Simulation summary

Within harmonic transition-state theory on rev-vdW-DF2, bond scission RuF5* → RuF4* + F* on Ru/Si-terminated CsCl-structure RuSi(110) bearing 3.1 coadsorbed N(CH3)2 per nm² (A = 0.97 nm²) (remark: this method missed its lab check on clean surfaces' barriers; the saddle has no imaginary mode on a rigid slab; may be too fast, as any rise to the separated fragments isn't counted) is found to have a log10 of the probability of reaction per impinging gas molecule at 300 °C, provided the layer does not block it of 0.0.
Within B3LYP-D4/C-PCM, the second intermediate in the aqueous cleavage of the Si-Si bond of SiHF-Si on an edge of a ten-atom cage cut from silicon and capped with H, as on a (100) face (a cluster model of silicon) by OH⁻ with N(CH3)4⁺ (3 further explicit waters, etchant at 1 mol/L, its parts already together, associative path; at this point: with the bond broken and a new group on the center) is found to have a Si(central)–Si(leaving) bond length of 4.231 Å, a Si–O distance to the incoming group of 1.642 Å and an angle between the newly bound group and the leaving group at the reaction center of 41 degrees.